crystal & space group & system & functional & remark & result \\
\hline
*MoF₃ → *MoF₂ + *F over Mo(110) & - & - & harmonic transition-state theory on optB88-vdW//rev-vdW-DF2 & the same calculation in rev-vdW-DF2 missed its lab check on barriers & 200 °C forward rate constant, log10(k/s⁻¹) 9.2; 300 °C forward rate constant, log10(k/s⁻¹) 9.8; 400 °C forward rate constant, log10(k/s⁻¹) 10.3; log10 of the reverse rate constant in s⁻¹ at 300 °C, per site at unit coverages 5.7 \\
amorphous form of InGaZnO₄ & - & O atom (bonded to 2 In, 1 Ga and 1 Zn; 3.42 Å from the defect) at an O vacancy holding one H (charge -1; as H on metal; the missing O was bonded to 1 In, 1 Ga and 1 Zn; nearest metals In at 1.8 Å, Zn at 1.9 Å, Ga at 2.1 Å, In at 2.7 Å and In at 3.5 Å) & DFT-r2SCAN & such values missed their lab check; a learned potential made the glass; it may ionize in a larger cell; metals trap two of the electrons, and in HSE06 such forms are almost never as stable as charge +1 & electric quadrupole coupling constant C_Q of the O-17 nucleus 2.80 MHz; EFG asymmetry parameter η 0.41 \\
CNTi₂ & I4₁/amd, No. 141 & diffusion of the Mo_Ti-V_Ti complex, an ordered alloy & optB86b-vdW on r2SCAN geometries & the same calculation in r2SCAN missed its lab check; diffusion in real samples may be far faster & activation energy of diffusion with equilibrium vacancies, referenced to bulk Ti 10.09 eV \\
β-trisilicon tetranitride & P6₃/m, No. 176 & pair made of a C-for-Si substitution and a P-for-Si substitution (C_Si–P_Si), charge -3, C1 symmetry & HSE06 at r2SCAN's lattice & the defect has a further local mode, which wasn't calculated; further local modes may be missing & d_min(P–N) at the defect 1.527 Å; average distance between the defect C atom and 2 neighboring N atoms 1.508 Å \\